[r²SCAN] Am(BH4)2 in Fdd2: c-axis electron effective mass = 0.41 m_0, electron m* (∥ a) = 0.50 m_0, electron effective mass me* along the b direction = 0.91 m_0
[r2SCAN+rVV10] Ca2 La3 Sb3 in P6_3/mcm: 5p orbital population per Sb atom (occupied states) = 4.0, centroid of the occupied Sb 5p PDOS (EF = 0) = -2.82 eV
[r2SCAN+rVV10] Ba2CaNpS6 in P21/c: Bader partial charge averaged over Ba sites = 1.53 e, Bader partial charge averaged over Ca sites = 1.50 e, Bader partial charge averaged over Np sites = 2.03 e, Bader partial charge averaged over S sites = -1.10 e
[r2SCAN+rVV10] RbAg2SbS4 in P3221: valence-band hole effective mass within the ab plane = 0.54 m_0, mh* along c = 0.83 m_0
[r²SCAN] As1 Ge3 La2 Pt4 in P-4m2: N_5d(EF) of La in states/(eV·La atom) = 0.80, N_4f(EF) of La in states/(eV·La atom) = 0.13, N_5d(EF) of Pt in states/(eV·Pt atom) = 0.40, N_4s(EF) of Ge in states/(eV·Ge atom) = 0.074, N_4p(EF) of Ge in states/(eV·Ge atom) = 0.50, N_4s(EF) of As in states/(eV·As atom) = 0.12
[r²SCAN] B4 Co4 Zr1 in P4_2/n: calculated E_gap = 0.00 eV
[HSE] As1 Na1 O8 P2 in C2/m: calculated Eg^dir = 4.56 eV, calculated Eg (with SOC) = 4.56 eV
[r²SCAN] Al1 Bi1 Pt2 Zr2 in I-42d: convex hull distance ΔE_hull = 0.0 meV/atom, E_coh = 5.80 eV atom⁻¹, theoretical density = 10.43 g/cm³, energy of formation including the spin-orbit interaction = -1.006 eV atom⁻¹
[r²SCAN] Ce1 Li3 Np2 S6 in C2/m: net spin moment = 0.75 μB per atom
[r²SCAN] Ag1 F3 in Im-3: 4d orbital population per Ag atom (occupied states) = 8.8, mean energy of the filled silver 4d states measured from the valence band edge = -3.59 eV, 2p orbital population per F atom (occupied states) = 5.6, mean energy of the filled fluorine 2p states measured from the valence band edge = -2.70 eV
[r²SCAN] Ge1 Mg1 Nb1 in P4/nmm: CIELAB lightness L* = 75, CIELAB red-green coordinate a* = -3, b* coordinate in CIELAB colour space = 1, colour coordinate C* (CIELAB) = 3
[r2SCAN+rVV10] K2 Se4 Sr1 U1 in P2/m: dNN(U–Se) = 2.81 Å, dNN(Sr–Se) = 3.07 Å, dNN(K–Se) = 3.22 Å
[HSE] Be4 Cd1 Te5 in I-4m2: calculated E_gap = 2.47 eV
[r2SCAN+rVV10] C3H14AgClN6OS3 in P-1: convex hull distance ΔE_hull = 40 meV/atom, E_coh = 3.88 eV atom⁻¹, theoretical density = 2.06 g/cm³
[r2SCAN+rVV10] Bi3 La8 Se1 Te4 in R-3m: N_5d(EF) of La in states/(eV·La atom) = 0.64, N_4f(EF) of La in states/(eV·La atom) = 0.13, N_6s(EF) of Bi in states/(eV·Bi atom) = 0.002, N_6p(EF) of Bi in states/(eV·Bi atom) = 0.091, N_5s(EF) of Te in states/(eV·Te atom) = 0.004, N_5p(EF) of Te in states/(eV·Te atom) = 0.057
[r²SCAN] Ag1 In1 Pd1 Y1 in F-43m: ε″ (interband, 0.5 eV) = 82, ε″ (interband, 0.75 eV) = 33, ε″ (interband, 1 eV) = 28, ε″ (interband, 1.25 eV) = 22, ε″ (interband, 1.5 eV) = 15, ε″ (interband, 2 eV) = 7.4